Q: What does r2SCAN+U give for MnInCrO$_{4}$ in Imma?
A: The specific heat at constant volume at 298 K is 0.471 J g⁻¹ K⁻¹.

Q: What does r2SCAN+rVV10 give for Sr$_{3}$Si$_{2}$P$_{4}$ in C2/c?
A: The specific heat at constant volume at 298 K is 0.451 J g⁻¹ K⁻¹.

Q: What does DFT (r2SCAN) give for α-LaB$_{3}$O$_{6}$ (at 300 K)?
A: The median mean free path of heat-carrying phonons is 14 nm, the median group velocity of heat-carrying phonons is 3.5 km s⁻¹ and the median lifetime of the phonons responsible for heat conduction is 4.6 ps.

Task: estimate the DFT (r2SCAN) result for Li$_{3}$AmSb$_{2}$ in P-3m1 (remark: without LO-TO splitting).
Answer: highest-frequency Γ mode without LO–TO splitting 378 cm-1

Task: estimate the DFT (r2SCAN) result for Ca$_{2}$BiNbO$_{6}$ in Cmc2$_{1}$.
Answer: ε(0) 12.3

Task: estimate the HSE06 with spin–orbit coupling result for positive charge carriers (holes) in MgCd$_{4}$O$_{5}$ in I-4.
Answer: thermoelectric power at 600 K and a carrier density of 1e+18 cm⁻³ 788 uV/K, thermoelectric power at 600 K and a carrier density of 1e+19 cm⁻³ 590 uV/K, thermoelectric power at 600 K and a carrier density of 1e+20 cm⁻³ 392 uV/K and thermoelectric power at 600 K and a carrier density of 1e+21 cm⁻³ 202 uV/K

Task: estimate the DFT (r2SCAN) result for Nb$_{2}$CS MAX phase in P6$_{3}$/mmc.
Answer: minimum niobium–carbon bond distance d$_{min}$ 2.21 Å and minimum niobium–sulfur bond distance d$_{min}$ 2.63 Å

Q: What does r2SCAN and HSE06 give for SrPd$_{2}$F$_{8}$ in C2/m?
A: The band center of the strongest IR absorption is 574 cm-1, the integrated molar absorption coefficient of the strongest IR band is 865 km/mol, the total intensity of the IR-active modes is 2801 km/mol and the largest ω$_{LO}$ among the polar modes is 658 cm-1.

Q: What does r2SCAN+rVV10 and r2SCAN give for Cd$_{2}$TeS in I-42d?
A: The highest longitudinal piezoelectric constant e is 0.22 C/m², the longitudinal piezoelectric d constant maximised over direction is 5.0 pC/N, the highest piezoelectric d constant for shear deformation is 9.2 pC/N, the magnitude of d$_{h}$ is 0.0 pC/N, the maximum longitudinal piezoelectric voltage coefficient g$_{33}$* is 55.1 mV m/N and the maximum thickness-mode electromechanical coupling coefficient k_t² is 0.7 %.

Task: estimate the DFT (r2SCAN) result for famatinite-type Cu$_{3}$AsSe$_{4}$.
Answer: average phonon frequency of the Cu atoms 127 cm-1, average phonon frequency of the As atoms 169 cm-1 and average phonon frequency of the Se atoms 147 cm-1

Q: What does r2SCAN and HSE06 give for ZnMnCr$_{4}$S$_{8}$ in F-43m?
A: The highest longitudinal piezoelectric constant e is 0.08 C/m², the longitudinal piezoelectric d constant maximised over direction is 0.8 pC/N, the highest piezoelectric d constant for shear deformation is 1.4 pC/N, the magnitude of d$_{h}$ is 0.0 pC/N, the maximum longitudinal piezoelectric voltage coefficient g$_{33}$* is 8.8 mV m/N and the maximum thickness-mode electromechanical coupling coefficient k_t² is 0.0 %.

Task: estimate the r2SCAN+U result for MnOF in C2/m (at 300 K).
Answer: κ-weighted median phonon group velocity for transport along the least conductive direction 2.0 km s⁻¹ and median τ$_{ph}$ (heat carriers, lowest-κ direction) 5.2 ps

Q: What does r2SCAN with spin–orbit coupling give for Ba$_{2}$LaSnS$_{5}$ in Cmc2$_{1}$ (remark: The undoped crystal's own electrons and holes change the coefficient by 10 μV/K or more up to 10²¹ per cm³ at 300 K, up to 10²¹ at 600 K and up to 10²¹ at 900 K, and the second set's often at heavier doping and lower temperature too. Those values, of which some even have their sign reversed, hang on the overlap, and on giving electrons and holes the same relaxation time. r2SCAN can close a real gap. HSE06 gives these bands no gap)?
A: The thermopower S (undoped, c direction, 300 K) is 14 uV/K, the thermopower S (undoped, c direction, 600 K) is 27 uV/K and the thermopower S (undoped, c direction, 900 K) is 35 uV/K.

Q: What does DFT (r2SCAN) give for Hf2SnC MAX phase in P63/mmc?
A: The relative increase in electrical resistivity with temperature at 300 K is 0.38 % per K, the volume resistivity at 77 K is 2.5 μΩ-cm, the electrical resistivity ρ at 300 K of a 8 nm wire oriented along the most favourable of the three axes is 24 μΩ-cm, the current-weighted carrier mean free path ℓ (300 K) is 9.6 nm, the Drude lifetime τ$_{D}$ at T = 300 K is 11 fs and the electronic thermal conductivity from the Wiedemann–Franz law at 300 K is 47 W/(m·K).

Task: estimate the DFT (r2SCAN) result for Sr$_{3}$AlHO$_{4}$ in I4/mcm.
Answer: highest lattice vibrational frequency 1063 cm-1, highest zone-center longitudinal optical phonon frequency 1062 cm-1, phonon band centre 368 cm-1, Θ$_{D}$ from the first moment of the phonon DOS 705 K, widest phononic band gap 143 cm-1 and ZPVE 68.4 meV atom⁻¹

Q: What does r2SCAN+U give for RbVF3 in Pm-3m?
A: The average on-site IFC (Rb) is 49 N/m, the average on-site IFC (V) is 246 N/m and the average on-site IFC (F) is 94 N/m.

Task: estimate the HSE06 with spin–orbit coupling result for n-type conduction in SrAu$_{2}$O$_{4}$ in I4$_{1}$/a.
Answer: thermoelectric power at 900 K and a carrier density of 1e+18 cm⁻³ -756 uV/K, thermoelectric power at 900 K and a carrier density of 1e+19 cm⁻³ -558 uV/K, thermoelectric power at 900 K and a carrier density of 1e+20 cm⁻³ -360 uV/K and thermoelectric power at 900 K and a carrier density of 1e+21 cm⁻³ -163 uV/K

Task: estimate the r2SCAN with spin–orbit coupling result for BaNiC$_{2}$ in Amm2 (remark: The undoped crystal's own electrons and holes change the coefficient by 10 μV/K or more up to 10¹⁸ per cm³ at 300 K, up to 10²⁰ at 600 K and up to 10²⁰ at 900 K, and the second set's often at heavier doping and lower temperature too. Those values, of which some even have their sign reversed, hang on the gap, and on giving electrons and holes the same relaxation time. r2SCAN usually makes a gap too narrow. HSE06 gives these bands a gap of 0.77 eV).
Answer: thermopower S (undoped, c direction, 300 K) 275 uV/K, thermopower S (undoped, c direction, 600 K) 167 uV/K and thermopower S (undoped, c direction, 900 K) 127 uV/K

Q: What does r2SCAN with spin–orbit coupling give for electrons in Cd4ZnO5 in R3m (remark: The undoped crystal's own electrons and holes change the coefficient by 10 μV/K or more up to 10¹⁸ per cm³ at 300 K, up to 10¹⁹ at 600 K and up to 10¹⁹ at 900 K, and the second set's often at heavier doping and lower temperature too. Those values hang on the gap, and on giving electrons and holes the same relaxation time. r2SCAN usually makes a gap too narrow. HSE06 gives these bands a gap of 1.08 eV)?
A: The thermoelectric power at 600 K and a carrier density of 1e+18 cm⁻³ is -122 uV/K, the thermoelectric power at 600 K and a carrier density of 1e+19 cm⁻³ is -110 uV/K and the thermoelectric power at 600 K and a carrier density of 1e+20 cm⁻³ is -51 uV/K.

Q: What does r2SCAN with spin–orbit coupling give for positive charge carriers (holes) in NaBaBi in P-62m (remark: The undoped crystal's own electrons and holes change the coefficient by 10 μV/K or more up to 10¹⁸ per cm³ at 600 K and up to 10¹⁹ at 900 K, and the second set's often at heavier doping and lower temperature too. Those values, of which some even have their sign reversed, hang on the gap, and on giving electrons and holes the same relaxation time. r2SCAN usually makes a gap too narrow. HSE06 gives these bands a gap of 0.47 eV)?
A: The thermoelectric power at 900 K and a carrier density of 1e+18 cm⁻³ is -5 uV/K, the thermoelectric power at 900 K and a carrier density of 1e+19 cm⁻³ is 380 uV/K, the thermoelectric power at 900 K and a carrier density of 1e+20 cm⁻³ is 231 uV/K and the thermoelectric power at 900 K and a carrier density of 1e+21 cm⁻³ is 92 uV/K.

Q: What does r2SCAN with spin–orbit coupling give for positive charge carriers (holes) in K$_{2}$PtAs$_{2}$ in Cmcm (remark: The undoped crystal's own electrons and holes change the coefficient by 10 μV/K or more up to 10¹⁸ per cm³ at 300 K, up to 10²⁰ at 600 K and up to 10²⁰ at 900 K, and the second set's often at heavier doping and lower temperature too. Those values hang on the gap, and on giving electrons and holes the same relaxation time. r2SCAN usually makes a gap too narrow. HSE06 gives these bands a gap of 0.86 eV)?
A: The maximum PF/τ at 300 K is 31 ×10¹⁰ W/(m K² s), the maximum PF/τ at 600 K is 45 ×10¹⁰ W/(m K² s) and the maximum PF/τ at 900 K is 45 ×10¹⁰ W/(m K² s).

Q: What does DFT (r2SCAN) give for BiGeSbO$_{6}$ in P-31c (at 600 K)?
A: The phonon frequency at 50% of cumulative κ$_{lat}$ (grain size 100 nm) is 91 cm-1 and the phonon frequency at 90% of cumulative κ$_{lat}$ (grain size 100 nm) is 441 cm-1.

Task: estimate the r2SCAN with spin–orbit coupling result for positive charge carriers (holes) in Ca$_{2}$NBr in R-3m (remark: The holes are so heavy that they may hop rather than move in bands, which the calculation assumes).
Answer: maximum PF/τ at 300 K 28 ×10¹⁰ W/(m K² s), maximum PF/τ at 600 K 28 ×10¹⁰ W/(m K² s) and maximum PF/τ at 900 K 29 ×10¹⁰ W/(m K² s)

Task: estimate the DFT (r2SCAN) result for BaB$_{4}$S$_{7}$ in Pmn2$_{1}$ (at 600 K).
Answer: phonon frequency at 50% of cumulative κ$_{lat}$ (grain size 100 nm) 116 cm-1 and phonon frequency at 90% of cumulative κ$_{lat}$ (grain size 100 nm) 324 cm-1